{"compound": "amorphous ternary oxide containing indium and zinc in a mole ratio of 1 to 2", "system": "Zn atom (bonded to 4 O; 2.52 Å from the defect) (the lower in coupling of 2 such) at interstitial H (charge -1; as a hydroxyl; nearest metals Zn at 2.5 Å, Zn at 2.5 Å, In at 2.5 Å, Zn at 2.6 Å and Zn at 2.8 Å)", "method": "r2SCAN", "remark": "such values missed their lab check; a learned potential made the glass; metals trap two of the electrons, and in HSE06 such forms are almost never as stable as charge +1", "C_Q(⁶⁷Zn) [MHz]": -30.0, "quadrupole asymmetry parameter η": 0.53}
{"compound": "amorphous ternary oxide containing indium and zinc in a mole ratio of 1 to 3", "system": "Zn atom (bonded to 4 O at 1.92 to 2.07 Å), defect-free, melt-quenched sample 2", "method": "r2SCAN", "remark": "such values missed their lab check; a learned potential made the glass", "C_Q(⁶⁷Zn) [MHz]": -18.5, "quadrupole asymmetry parameter η": 0.34}
{"compound": "low-density amorphous InGaZnO4 (5.24 g/cm³)", "system": "Zn atom (bonded to 4 O; 2.65 Å from the defect) at interstitial H (charge -1; as H on metal; nearest metals In at 1.8 Å, Zn at 2.7 Å, Zn at 2.7 Å, Ga at 2.9 Å and Ga at 3.3 Å)", "method": "LAK on r2SCAN geometries", "remark": "such values missed their lab check; a learned potential made the glass; usually not the lowest form at this charge", "C_Q(⁶⁷Zn) [MHz]": -16.6}
{"compound": "amorphous ternary oxide containing indium and zinc in a mole ratio of 1 to 5", "system": "Zn atom (bonded to 4 O; 3.93 Å from the defect) at an O vacancy holding two H (charge 0; as two H on metals; the missing O was bonded to 1 In and 3 Zn; nearest metals Zn at 2.0 Å, Zn at 2.1 Å, In at 2.4 Å, Zn at 2.6 Å and Zn at 2.6 Å)", "method": "LAK on r2SCAN geometries", "remark": "such values missed their lab check; a learned potential made the glass; the sign means little, as η is near 1", "C_Q(⁶⁷Zn) [MHz]": 14.8}
{"compound": "amorphous 10:1:1 indium-gallium-zinc oxide", "system": "Zn atom (bonded to 4 O at 1.89 to 2.04 Å), defect-free, melt-quenched sample 4", "method": "r2SCAN with semicore states", "remark": "such values missed their lab check; a learned potential made the glass", "C_Q(⁶⁷Zn) [MHz]": -19.7}
{"compound": "amorphous ternary oxide containing indium and zinc in a mole ratio of 1 to 1", "system": "Zn atom (bonded to 5 O at 1.92 to 2.29 Å), defect-free, melt-quenched sample 2", "method": "LAK on r2SCAN geometries", "remark": "such values missed their lab check; a learned potential made the glass; the sign means little, as η is near 1", "C_Q(⁶⁷Zn) [MHz]": 17.5}
{"compound": "amorphous 3:1:2 indium-gallium-zinc oxide", "system": "Zn atom (bonded to 4 O; 3.58 Å from the defect) at an O vacancy holding one H (charge -1; as H on metal; the missing O was bonded to 3 In and 1 Zn; nearest metals Zn at 1.7 Å, In at 2.1 Å, In at 2.4 Å, In at 2.5 Å and In at 3.5 Å)", "method": "LAK on r2SCAN geometries", "remark": "such values missed their lab check; a learned potential made the glass; it may ionize in a larger cell; metals trap two of the electrons, and in HSE06 such forms are almost never as stable as charge +1", "C_Q(⁶⁷Zn) [MHz]": -26.3}
{"compound": "amorphous 4:2:3 indium-gallium-zinc oxide", "system": "Zn atom (bonded to 3 O; 3.77 Å from the defect) at interstitial H (charge -1; as H on metal; nearest metals Zn at 1.6 Å, Zn at 2.0 Å, Ga at 2.5 Å, In at 3.2 Å and In at 3.2 Å)", "method": "LAK on r2SCAN geometries", "remark": "such values missed their lab check; a learned potential made the glass; usually not the lowest form at this charge", "C_Q(⁶⁷Zn) [MHz]": 51.6}